A sheet of In3Ga3SSe5 [Cm] (2 layers) was studied in r2SCAN+rVV10 (remark: doubtful), where its ionization potential equals 5.83 eV.

Within SCAN+rVV10, the Mo$_{2}$RuTe$_{4}$ (100) surface [#2] (13.8-Å-thick slab) is found to have an ionization potential of 4.69 eV.

the CaSn$_{2}$S$_{3}$ (110) surface [#139] (8.6-Å-thick slab) was studied in r2SCAN+SOC, where its ionization potential equals 3.95 eV.

Within rev-vdW-DF2, neutral antisite Te on the Se sublattice in a sheet of Pt$_{3}$TeS$_{4}$Se (simulation box of 36 atoms) (remark: doubtful) is found to have an ionization potential of 5.35 eV.

Within OFR2, the A-type Y$_{2}$O$_{3}$ (10$\bar{1}$1) surface [#164] (22.1-Å-thick slab) is found to have an ionization potential of 1.83 eV.

A two-dimensional crystal of TlCuS [#129] (2 monolayers) was studied in r2SCAN+rVV10, where its ionization potential equals 3.22 eV.

A two-dimensional crystal of LiSO$_{3}$F [#12] (1 ML) was studied in rVV10, where its ionization potential equals 8.31 eV.

Within HISS, a neutral Hf vacancy defect in a sheet of HfSeHBr (simulation box of 36 atoms) (remark: doubtful) is found to have an ionization potential of 6.88 eV.